[r²SCAN] sodium lithium antimonide (Na2Li16Sb) (P-3m1): average volume per atom = 21.9 Å³/atom
[anisotropic Eliashberg theory in PBEsol] potassium barium copper phosphide (KBaCu2P2) (P-3m1): superconducting transition temperature from anisotropic Eliashberg theory = 0.0 K